[DFT-HSE06] ordered Ga0.25Al0.75As0.25Sb0.75 (space group #156), (11-20) surface, thickness t = 8.5 Å: calculated band gap = 1.8 eV
[vdW-DF3-opt1] Y5Zn (space group P4/mmm), (110) surface, 10.0 Å film: mean density of states in a window of roughly ±0.2 eV centred on E_F = 1.686 states/eV per atom